DFT results

Calculations on Si: silicon with 1 C and 1 P added, and 3 Si removed, in charge state +1, structure 37b754 with r2SCAN yield an energy relative to the starting structure of -0.79 eV.